Calculated properties

Calculations on orthorhombic Ge2SnSiO8 (#47) with DFT (r2SCAN) yield a longest O–X distance (X = first-shell neighbor) of 2.010 Å.

With PET-OMAD-S (machine-learned potential), we obtain for monoclinic Si5C (#10) (under biaxial strain of -2.25% in the (001) plane, other dimensions fixed) a strain energy of 13.69 meV per atom and an average in-plane stress (σ_xx + σ_yy)/2 (tensile > 0) of -6.241 GPa.

Calculations on trigonal Pb5MgSe3Te3 (#156) (-4.5% biaxial strain parallel to (11-20)) with PET-OMat-S (machine-learned potential) yield a mean atomic volume of 29.8 Å^3/atom.

Calculations on tetragonal BaMgAg5P2 (#123) with hybrid DFT (HSE06) (remark: doubtful: it includes the strain energy of another functional's geometry) yield an E_form of -0.31 eV per atom.